Computed values

sillimanite (Al2O5Si), neutral Si vacancy, calculated in a cell of 32 atoms
functional: DFT (r2SCAN)
total spin magnetic moment of the cell: 4 Bohr magnetons

Hf-Mo-W-Fe compound Hf2MoWFe8 (P3m1, #156)
functional: DFT (r2SCAN)
total magnetic moment per atom: 1.40 μB/atom

NiAl (R-3m), neutral H interstitial, under +1.6% of biaxial strain in the (0001) plane ({111} on the underlying cubic axes), 32-atom cell
functional: DFT (PBE)
N(E) within ~0.4 eV of EF: 0.466 states/eV per atom

Br2ClP3Zn6 (P31m, #157)
functional: PET-OMat-S+D3(BJ) (machine-learned potential)
bulk modulus K: 35 GPa

AlAsGaN (P3m1, #156), (11-20) facet, film 7.1 angstroms in thickness
functional: DFT (PBEsol)
calculated lowest direct bandgap: 0.521 eV

Ta-W compound Ta2W (P4/mmm, #123)
functional: r2SCAN+rVV10
N(E) within ~0.2 eV of EF: 0.881 states/eV per atom

TiAl (P-3m1), (10-10) surface, 7.7 Å film
functional: PET-OMat-S (machine-learned potential)
surface energy σ: 1.38 J m-2

Cu3Zn (P-6m2)
functional: DFT-LDA
N(E) within ~0.4 eV of EF: 0.269 states/eV per atom